{"compound": "orthorhombic magnesium tin nitride", "system": "O-for-N substitution, 4a site (0.08, 0.62, 0.38), in equilibrium with the host's decomposition products", "method": "r2SCAN with HSE06 band edges", "formation energy with Fermi level in mid gap [eV]": 0.78}